Computed values

Calculations on a C atom (in C5H9N2, which has no bond to the surface; bonded to H, C and N; one of 2 alike) of reacted 1,3-dimethylimidazol-2-ylidene (turned into C5H9N2 (with H from the slab, with no bond to the surface)) on amorphous SiO2 with 4.1 OH per nm² (coverage 0.69 per nm²) with r2SCAN+rVV10 (remark: one small patch, and a learned potential made the glass; the surface is metastable, as it has a lower form; other products may be lower) yield a C–H bond length of 1.08 Å, a length of the C–C bond of 1.36 Å, a C–N bond length of 1.38 Å and a height above the topmost non-hydrogen atom of the adsorbate-free surface of -0.2 Å.